palladium–tin neutral-atom pair in isolation, lowest state identified, spin-unrestricted SCF / scalar-relativistic r²SCAN / twice the total spin projection (2S_z) at 0.9 Å: 2 / twice the total spin projection (2S_z) at 1 Å: 2 / twice the total spin projection (2S_z) at 1.1 Å: 2 / twice the total spin projection (2S_z) at 1.2 Å: 2 / twice the total spin projection (2S_z) at 1.3 Å: 2 / twice the total spin projection (2S_z) at 1.4 Å: 2
decomposition of surface-bound CH₃C(CH)OH to surface-bound CH₃C(CH)O and hydrogen adatom on Ru(10-15) / rev-vdW-DF2 / d_TS(O-H), breaking bond: 1.36 Å / imaginary frequency of the transition state (magnitude, rigid slab): 1240 cm⁻¹ / net adsorbate charge at the transition state from Bader analysis: -0.56 e / change in forward activation energy on including zero-point energy: -0.20 eV
Ag_5 on bare Ge(100)-p(2×2) with tilted (buckled) dimers, most stable cluster geometry obtained, surface reaction not included / rev-vdW-DF2 (remark: the same calculation in r2SCAN+rVV10 missed its lab check; may include a change of the surface itself; an atom lies within the surface) / E_(N−1) + E_1 − E_N (adsorbed clusters and isolated adatom): 0.53 eV
the gas-phase ion-pair formation e⁻ + CoF4 → CoF3⁺ + F⁻ + e⁻ / B2GP-PLYP-D3(BJ)//ωB97X-D3(BJ) (remark: not checked against measurements; a ground state's spin is unsure) / thermochemical reaction threshold ΔE(0 K): 11.47 eV
monoclinic HfO2 (P21/c), interstitial B, net spin 1 μB at charge +2 and 0 μB at charge +1, in a metastable form at charge +1 / r2SCAN (remark: one charge is never the lowest (negative U); the host also self-traps holes; such energies were too low in their lab check) / vertical photoluminescence energy for hole capture at charge +1: 1.47 eV / vertical optical ionization energy, hole to the valence band, initial charge state +2: 4.23 eV
bare Rh(111) slab, N atom (in C4H12N2Si; bonded to 2 C and Si) of reacted SiH2(NMe2)2 (split into C4H12N2Si (on Rh) and 2 × H (on Rh)), surface coverage 1.01 nm⁻² / r²SCAN ΔSCF on r²SCAN+rVV10 geometries (remark: not checked against measurements; other products may be lower) / core-level N 1s binding-energy shift (relative to N bonded to 2 C and Si in gaseous SiH2(NMe2)2, after adding the adsorbate-free surface's work function): -0.48 eV / initial-state part of the N 1s shift (relative to N bonded to 2 C and Si in gaseous SiH2(NMe2)2, after adding the adsorbate-free surface's work function): 1.81 eV / final-state (screening) part of the N 1s shift (relative to N bonded to 2 C and Si in gaseous SiH2(NMe2)2, after adding the adsorbate-free surface's work function): -2.29 eV
bare TiN(100), reaction EtSH → SEt* + H* (by S-H scission, on the surface's metal atoms; EtSH = ethanethiol), 1.16 nm² cell / r²SCAN+rVV10 (remark: a structure isn't fully relaxed) / S–H separation at the saddle point for the bond that breaks: 1.77 Å / TS imaginary frequency (lower bound): 1003 cm⁻¹ / ΔZPE‡ relative to the separated reactants: -0.13 eV
antipolar orthorhombic (Pbca) HfO2 with Be on 9.38% of the cation sites and compensating vacancies on 4.69% of the O sites, stress-free, one quasi-random Hf29Be3O61 cell / PBEsol (remark: not checked against measurements; the polar phase is strongly distorted; a more distorted form of the stress-free polar phase is lower) / energy difference from the polar Pca2_1 phase, E − E(Pca2_1): -10.1 meV per formula unit
Cl_O defect in a free-standing SnO monolayer / HSE06 (remark: the same atoms are lower as another defect; such sites, shapes and spins missed their lab check) / total spin magnetisation (q = +1): 0.0 μB / nearest-neighbour Cl–Sn distance in charge state +1: 2.57 Å / out-of-plane height of Cl above the monolayer's outer atomic plane in the +1 charge state: 0.55 Å / Cl Bader charge, charge state +1: -0.70 e / total spin magnetisation (q = 0): 1 μB / nearest-neighbour Cl–Sn distance in charge state 0: 2.59 Å
amorphous In-Ga-Zn oxide (In:Ga:Zn = 10:1:1), In atom (with a share of the trapped electrons; neighbours O at 2.13, 2.13 and 2.14 Å; nearest metal Zn at 2.92 Å; 2.63 Å from the defect) at an O vacancy holding one H (charge -1; as H on metal; the missing O was bonded to 4 In; nearest metals In at 2.2 Å, In at 2.4 Å, In at 2.5 Å, In at 2.6 Å and In at 2.6 Å) / r2SCAN (remark: not checked against measurements; a learned potential made the glass; it may ionize in a larger cell; metals trap two of the electrons, and in HSE06 such forms are almost never as stable as charge +1; without the cell's charged background, about 0.2 eV higher per unit of positive charge; with the core hole its sign may differ) / ΔE_B(In 1s, initial state) with respect to the pristine-film In average: 0.45 eV / In 1s binding energy shift without final-state effects, relative to the same atom in the absence of the defect: 0.48 eV
CH₃-functionalized a-SiO₂ with 4.1 Si-CH₃ sites per nm², O atom (in O2; bonded to O, and to C of the surface) of reacted O2 (turned into CH3O2 (with CH3 from the slab, on Si)), surface coverage 0.69 nm⁻² / r²SCAN ΔSCF on r²SCAN+rVV10 geometries (remark: its lab check passed, but had no case like this; one small patch, and a learned potential made the glass; other products may be lower) / O 1s XPS shift due to initial-state effects, measured from the substrate's own peak: 1.92 eV
a-InGaO (In:Ga = 1:1), O atom (neighbours Ga at 1.84 Å (which has 4 O), Ga at 1.92 Å (4 O), In at 2.09 Å (5 O); 2.4 Å from the defect) at an O vacancy (charge +2; the missing O was bonded to 2 In and 1 Ga; nearest metals In at 2.2 Å, In at 2.2 Å, Ga at 2.3 Å, Ga at 3.5 Å and Ga at 3.5 Å) / LAK on r²SCAN geometries (remark: such values missed their lab check; a learned potential made the glass) / C_Q(¹⁷O): 5.95 MHz / quadrupolar asymmetry: 0.39
CuAl₂ (I4/mcm), Vac_Al defect / RPBE + dilute-defect thermodynamics with r²SCAN vibrations (remark: the same calculation in r2SCAN missed its lab check on diffusion in compounds) / log10 of the equilibrium defect concentration per lattice site at 400 °C in the stoichiometric crystal: -8.0 / lg c_d at thermal equilibrium, 400 °C, +0.2 at.% Al off stoichiometry, c_d per lattice site: -8.4 / lg c_d at thermal equilibrium, 400 °C, +0.2 at.% Cu off stoichiometry, c_d per lattice site: -7.6
a-InGaO (In:Ga = 3:1), O atom (bonded to 2 In and 1 Ga; 3.60 Å from the defect) at an O vacancy (charge 0; the missing O was bonded to 4 In; nearest metals In at 1.9 Å, In at 2.1 Å, In at 2.3 Å, In at 3.0 Å and Ga at 3.2 Å) / LAK on r²SCAN geometries (remark: such values missed their lab check; a learned potential made the glass; it may ionize in a larger cell) / C_Q(¹⁷O): 3.99 MHz
rutile TiO2 with 1 Ba for Ti and 1 O vacancy in 12 formula units, lowest arrangement found, stress-free, space group P1, the ideal rutile cell's axes a ≤ b / LDA (remark: not checked against measurements; the rutile cell is probably only metastable; the rutile cell is partly reconstructed; the rutile cell can't hold a distortion that may lower it; the cell is polar, so this may be a frozen ferroelectric's response; undoped rutile TiO2 comes out much too soft; includes local shifts around the defects) / ionic polarization calculated from formal charges: 20.0 μC/cm2
Zn at the coincidence interface of Rh(111) with β-Si3N4(0001), substituting on the most compressed Rh site, one solute atom per 1.56 nm², matched at 25:3 surface cells, rotated by 30°, Si3N4 strained by 2% and 2% / r2SCAN (remark: not checked against measurements; an idealized interface, with no sites tried inside the Si3N4) / segregation energy relative to a substitutional site in bulk Rh (negative = favorable segregation): 0.22 eV
NH(ads) + O(ads) → OH(ads) + N(ads) on Al-terminated RuAl(100) / optB88-vdW//rev-vdW-DF2 (remark: not checked against measurements) / ΔE of reaction with adsorbates at infinite separation: 0.29 eV
Al(CH3CH(CH2)CH3)2(acac) adsorbed on Al/Ni-terminated NiAl(110), acac: acetylacetonate / optB88-vdW//rev-vdW-DF2 (remark: the same calculation in rev-vdW-DF2 missed its lab check on binding energies) / G_ads (harmonic), 10 Pa, 200 °C: 0.35 eV / G_ads (harmonic), 10 Pa, 300 °C: 0.71 eV / G_ads (harmonic), 10 Pa, 400 °C: 1.06 eV
substitutional La on the Hf site paired with one oxygen vacancy at the head-to-tail 90° (011) domain wall in Pca2₁ HfO₂, a twin that exchanges b and c, by the operation (a,c,b), charge +1, defect at (0.5, 0, 0.5) and (0.25, -0.25, 0.75) of the non-polar parent's cell, 3-fold O site, one defect per 74 Å² of wall / r²SCAN+rVV10 (remark: not checked against measurements; the periodic cell distorts the wall's potential step; the wall slides freely from some places; uncorrected for its images' field, which can attract the wall) / defect–wall interaction energy, with attraction counted as positive: 0.896 eV
Ni (Fm-3m), aluminum–vacancy pair moving on the nickel sublattice, path: the lowest for long-range travel / PBEsol (remark: a rival form or path lies close; the same calculation in RPBE missed its lab check) / lowest principal component of the activation elastic dipole tensor, transition state minus the orientation average of the ground state (positive if the crystal expands): -1.3 eV / middle principal value of the elastic dipole difference between the transition state and the orientational average of the ground state, positive for expansion: -0.1 eV / maximum eigenvalue of the elastic dipole difference P_saddle − ⟨P_gs⟩, with ⟨ ⟩ the average over orientations (positive = expansive): 8.4 eV
an adatom of Sc on free-standing monolayer 2H-WS2 / rev-vdW-DF2 (remark: not checked against measurements) / binding energy of the free neutral atom to the sheet (positive if bound): 1.86 eV
intermediate in the aqueous cleavage of the Si-Si bond of SiH(SiH3)2-SiH3 (a cluster model of silicon) by HF2⁻ with NH4⁺, 3 further explicit waters, etchant at 1 mol/L, its parts already together, associative path; at this point: adduct / B3LYP-D4/C-PCM / r(Si–Si_leaving): 2.464 Å / silicon–fluorine distance in the new bond: 1.948 Å / ∠(new ligand–central atom–leaving group): 175 deg
amorphous multicomponent oxide with In, Ga and Zn cations in a mole ratio of 3:1:1, In atom (bonded to 5 O at 2.06 to 2.24 Å), no defects, quench #1 / r²SCAN with semicore states (remark: such values missed their lab check, which had only other elements; a learned potential made the glass) / QCC C_Q for In-115: 118 MHz
zircon (ZrSiO₄), As_Zr defect, chemical potentials referenced to the elemental phases / rev-vdW-DF2 with HSE06 band edges (remark: not checked against measurements) / midgap formation energy: 8.75 eV / stable charge state q at midgap E_F: -1 e